Within GGA-PBEsol, a neutral Ti vacancy defect (14-fold site) in Rh₅Ti₄Sc in P4/mmm, no. 123 (40-site supercell, all Δμ = 0 relative to the elemental phases) is found to have an energy of formation of 1.87 eV.